Simulation summary

compound	symmetry	method	result
Mn6RhPt	#123	DFT (r2SCAN)	crystallographic density Dx 9.18 g cm⁻³; energy relative to the most stable decomposition products 14 meV/atom; cohesive energy per atom 4.20 eV atom⁻¹; DOS at the Fermi level 0.38 per eV per atom
ZrVO4	#13	r2SCAN+U	crystallographic density Dx 5.48 g cm⁻³; energy relative to the most stable decomposition products 5 meV/atom
LaWN3	R3c	DFT (r2SCAN)	crystallographic density Dx 9.35 g cm⁻³; energy relative to the most stable decomposition products -93 meV/atom; cohesive energy per atom 6.47 eV atom⁻¹
W3NiB3	#63	DFT (r2SCAN)	crystallographic density Dx 14.85 g cm⁻³; energy relative to the most stable decomposition products -8 meV/atom; cohesive energy per atom 7.17 eV atom⁻¹; DOS at the Fermi level 0.28 per eV per atom
CoNiSi	#62	DFT (r2SCAN)	crystallographic density Dx 7.58 g cm⁻³; energy relative to the most stable decomposition products 6 meV/atom; cohesive energy per atom 5.10 eV atom⁻¹; DOS at the Fermi level 0.53 per eV per atom
YMoN3	R3c	DFT (r2SCAN)	crystallographic density Dx 6.08 g cm⁻³; energy relative to the most stable decomposition products 63 meV/atom; cohesive energy per atom 5.88 eV atom⁻¹
ordered Ba0.75Sr0.25O	#38	DFT (r2SCAN)	crystallographic density Dx 5.73 g cm⁻³; energy relative to the most stable decomposition products 35 meV/atom; cohesive energy per atom 5.19 eV atom⁻¹
MnCo4Sn6	#8	DFT (r2SCAN)	crystallographic density Dx 8.31 g cm⁻³; energy relative to the most stable decomposition products 124 meV/atom; cohesive energy per atom 3.71 eV atom⁻¹; DOS at the Fermi level 0.43 per eV per atom